DFT results

We ran DFT (PBEsol) on Hg3STe3Zn [R3m, rhombohedral] (+2.4% (11-20) biaxial strain) and found that its volume is 31.0 Å³/atom.
We ran r2SCAN meta-GGA on Cl6K2S [Fm-3m, cubic] and found that its volume is 25.6 Å³/atom.
When Cs2KMoBrF5 [I4mm] (+1.5% biaxial strain in the (001) plane) is calculated with HSE06 hybrid DFT, the volume is 24.8 Å³/atom.
When Mg3N2 [P63/mmc, hexagonal] (-0.75% (0001) biaxial strain) is calculated with SG4, the volume is 12.4 Å³/atom.
We ran r2SCAN meta-GGA on Ba5CaGa2O2 [I4/mmm, tetragonal] and found that its volume is 30.3 Å³/atom.
We ran SCAN on Au2GaSr [R-3m, rhombohedral] and found that its volume is 23.2 Å³/atom.
We ran DFT (PBEsol) on AuSr2 [Cmce, orthorhombic] and found that its volume is 40.6 Å³/atom.
When Li2SSe5V2 [P1, triclinic] is calculated with DFT (PBEsol) (remark: doubtful: it relaxed to a cell whose proportions differ from the given one's by over 8%), the volume is 23.6 Å³/atom.